1. Si vacancy with added H near the interface of SiO2 on Si(001) (model 2), 2.7 Å from interface 1 on the Si side: HSE06 (remark: one site in one model; this method missed its lab check) isotropic part of the 29Si hyperfine tensor at the atom with the largest spin, charge state 0 -214.9 MHz